Simulation summary

compound & system & theory & remark & result \\
\hline
bare tungsten(110) & tetraisopropoxohafnium adsorbed on a full inhibitor layer of aniline (bound by aniline → C6H6N* + ½ H2; 2.7 per nm²), cell footprint 1.48 nm² & transition-state theory on optB88-vdW//r2SCAN+rVV10 & not checked against measurements; with estimated vibrations & Arrhenius activation energy of molecular desorption (250 °C) 1.51 eV; log10 of the rate constant of molecular desorption in s⁻¹ (150 °C) 1.9; log10 of the rate constant of molecular desorption in s⁻¹ (250 °C) 5.3; log10 of the rate constant of molecular desorption in s⁻¹ (350 °C) 7.6 \\
surface-chlorinated (-111)-oriented monoclinic HfO2 carrying 2.3 terminally bound and 6.9 bridge-bonded Cl per nm² & tetrakis(tert-butoxo)hafnium adsorbed, cell footprint 1.31 nm² & transition-state theory on ωB97M-V//r2SCAN+rVV10 & not checked against measurements; includes the strain of a crowded layer & Arrhenius activation energy of molecular desorption (250 °C) 1.05 eV; log10 of the rate constant of molecular desorption in s⁻¹ (150 °C) 6.7; log10 of the rate constant of molecular desorption in s⁻¹ (250 °C) 9.1; log10 of the rate constant of molecular desorption in s⁻¹ (350 °C) 10.7; log10 of the rate constant of molecular desorption in s⁻¹ (450 °C) 11.8 \\
bare ruthenium(0001) & H2O adsorbed on a full inhibitor layer of chlorotrimethylsilane (bound by SiMe3Cl → SiC3H8Cl* + ½ H2; 2.5 per nm²), cell footprint 1.57 nm² & transition-state theory on optB88-vdW//r2SCAN+rVV10 & r2SCAN+rVV10 missed its lab check on layers' densities and losses; includes a rearrangement of the surface; some of the layer's molecules broke further as it was packed & Arrhenius activation energy of molecular desorption (250 °C) 0.40 eV; log10 of the rate constant of molecular desorption in s⁻¹ (150 °C) 11.5; log10 of the rate constant of molecular desorption in s⁻¹ (250 °C) 12.4; log10 of the rate constant of molecular desorption in s⁻¹ (350 °C) 13.0 \\
pristine TiN(100) & RuO4 adsorbed on a full inhibitor layer of methanesulfonic acid (bound by MeSO3H → CH3SO3* + ½ H2; 5.6 per nm²), cell footprint 1.78 nm² & transition-state theory on rev-vdW-DF2//r2SCAN+rVV10 & not checked against measurements; its electronic state is in doubt; the adsorbed precursor is ionized, so this holds only at about one per cell; with estimated vibrations & Arrhenius activation energy of molecular desorption (250 °C) 0.48 eV; log10 of the rate constant of molecular desorption in s⁻¹ (150 °C) 9.6; log10 of the rate constant of molecular desorption in s⁻¹ (250 °C) 10.7; log10 of the rate constant of molecular desorption in s⁻¹ (350 °C) 11.5 \\